When a (001)-oriented surface of B1 LuN (slab thickness = 11.7 Å) is calculated with TPSS (remark: doubtful: it includes the strain energy of another functional's geometry), the E$_{surf}$ is 1.23 J/m². When the (100) surface of gamma-TiCu (space group P4/nmm) (6.3 Å film) is calculated with GGA-PBE, the E$_{surf}$ is 2.01 J/m². We ran vdW-DF-cx on a (110)-oriented surface of CsCl-type TiRu (slab thickness = 12.9 Å) (remark: doubtful: it includes the strain energy of another functional's geometry) and found that its E$_{surf}$ is 3.03 J/m². We ran GGA-PBE on a (100)-oriented surface of tetragonal Bi$_2$Pd (slab thickness = 8.4 Å) and found that its E$_{surf}$ is 0.52 J/m².